DFT results

Ni atom inserted into amorphous Zr2Al2O7, charge +2, mean over cells / r2SCAN (remark: not checked against measurements; a learned potential made the glass) / barrier to migrate 10 Å from its lowest site: 2.71 eV
La atom inserted into amorphous La2Si2O7, charge +3, mean over cells / r2SCAN (remark: not checked against measurements; a learned potential made the glass) / barrier to migrate 10 Å from its lowest site: 4.28 eV
Rh atom inserted into amorphous MgAl2O4, charge +1, mean over cells / DD-PBE0 on r2SCAN geometries (remark: not checked against measurements; a learned potential made the glass; a lower path may be missing) / barrier to migrate 10 Å from its lowest site: 2.16 eV
one extra Fe atom in organosilicate glass (SiCOH) with a 1:1 methyl:Si ratio, charge +1, mean over cells / DD-PBE0 on r2SCAN geometries (remark: not checked against measurements; the glass is a bond-switching model) / barrier to migrate 10 Å from its lowest site: 0.95 eV
Mo atom inserted into amorphous GeO2, charge 0, mean over cells / r2SCAN (remark: not checked against measurements; a learned potential made the glass; a saddle is unconfirmed; a lower path may be missing) / barrier to migrate 10 Å from its lowest site: 4.13 eV
an extra La atom in amorphous Na2Si2O5, charge +3, mean over cells / r2SCAN+rVV10 on r2SCAN geometries (remark: not checked against measurements; a learned potential made the glass; a saddle is unconfirmed; a lower path may be missing) / barrier to migrate 10 Å from its lowest site: 3.37 eV
extra Co atom in organosilicate glass (SiCOH), CH2 bridge fraction 25%, charge +1, mean over cells / r2SCAN (remark: not checked against measurements; the glass is a bond-switching model) / barrier to migrate 10 Å from its lowest site: 0.82 eV
K atom inserted into amorphous HfSiO4, charge +1, mean over cells / r2SCAN (remark: not checked against measurements; a learned potential made the glass; a lower path may be missing) / barrier to migrate 10 Å from its lowest site: 2.78 eV
Ir atom inserted into amorphous TiO2, charge +1, mean over cells / r2SCAN (remark: not checked against measurements; a learned potential made the glass) / barrier to migrate 10 Å from its lowest site: 2.51 eV
Mo atom inserted into amorphous Hf2Si2O5N2, charge 0, mean over cells / HSE06 on r2SCAN geometries (remark: not checked against measurements; a learned potential made the glass) / barrier to migrate 10 Å from its lowest site: 2.59 eV
Ir atom inserted into amorphous CaMgSi2O6, charge 0, mean over cells / HSE06 on r2SCAN geometries (remark: not checked against measurements; a learned potential made the glass) / barrier to migrate 10 Å from its lowest site: 2.54 eV
one extra Ag atom in phosphosilicate glass whose P:Si atomic ratio is 1:8, charge 0, mean over cells / r2SCAN+rVV10 on r2SCAN geometries (remark: not checked against measurements; the glass is a bond-switching model) / barrier to migrate 10 Å from its lowest site: 0.89 eV